Computed values

- ordered HgSi$_{0.25}$Ge$_{0.75}$Te [P3m1], -2.25% (0001) biaxial strain: r2SCAN meta-GGA ε$_{zz}$ (z normal to the (0001) plane) 3.174 %
- CoNi$_{3}$ [C2/m]: DFT (PBEsol) lattice constant a 4.235 Å, unit-cell parameter b 2.447 Å, lattice constant c 8.141 Å, density 9.395 g/cm3, mean distance to the closest neighbouring atom 2.442 Å, average distance from Ni to its 12 nearest neighbors 2.451 Å
- SrMg$_{2}$N$_{2}$ [P$\bar{3}$m1], uniaxial strain ∥ [1$\bar{1}$00]: +1.5%: MN12-SX calculated lowest direct bandgap 3.053 eV
- IrCuIn$_{2}$ [Pmmm]: PET-MAD-S 1.6 (machine-learned potential) (remark: without LO-TO splitting) maximum zone-center phonon frequency (no LO-TO splitting) 210 cm-1
- beta-Ga2O3 [C2/m], -4.5% biaxial strain in the (001) plane: GFN1-xTB (tight binding) elastic strain energy 37.46 meV atom⁻¹, mean in-plane stress σ$_{∥}$ (positive = tensile) -12.37 GPa
- CsZnTlCl$_{4}$ [I4mm]: HSE06 hybrid DFT calculated lowest direct bandgap 5.019 eV
- ordered Cd$_{0.5}$Hg$_{0.5}$Se [Cm], -1.5% (001) biaxial strain: r2SCAN meta-GGA lowest ω$_{opt}$(Γ) (< 0 if imaginary) 17.38 cm-1
- MgMnPt2 [Cmmm]: MACE-MPA-0 (machine-learned potential) atomic volume 15 Å³ per atom
- FrAu$_{3}$S$_{2}$ [C2/m]: r2SCAN meta-GGA highest Γ-point phonon frequency of the simulation cell 332.1 cm-1
- Be$_{4}$CdS$_{5}$ [I$\bar{4}$m2]: PBEsol+U calculated lowest direct bandgap 2.690 eV
- ordered GaTe$_{0.5}$Se$_{0.25}$S$_{0.25}$ [R3m]: rVV10 (remark: without LO-TO splitting) maximum zone-center phonon frequency (no LO-TO splitting) 276 cm-1
- Mo$_{10}$AlSn [C2/m]: PET-MAD-S 1.6 (machine-learned potential) atomic volume 16 Å³ per atom
- Mo$_{2}$IrRh [Cmmm]: PET-OMat-S (machine-learned potential) formation energy -0.3 eV per atom
- Au$_{2}$CdSiTe$_{4}$ [I$\bar{4}$]: DFT (PBEsol) calculated bandgap 0.0 eV
- famatinite Cu$_{3}$SbS$_{4}$ [I$\bar{4}$2m]: DFT-LDA electronic density of states near the Fermi level (within about 0.2 eV) 0.199 states/eV per atom
- SrPtH$_{2}$ [R$\bar{3}$m]: PET-MAD-S 1.6 (machine-learned potential) atomic volume 16 Å³ per atom